| Crystal | Functional | Remark | Segregation energy from the same defect in bulk WSi2 (negative if bound) [eV] |
|---|---|---|---|
| diffusion of the pair of substitutional B and a vacancy on Si sites along the (112)[1-10] symmetric tilt grain boundary in C11b WSi2 | r2SCAN | not checked against measurements | -3.12 |